formula	space group	case	method	total magnetic moment per atom [Bohr magnetons per atom]
AlCrRh4Ga2	P4/mmm	at 6 GPa	HSE06	0.0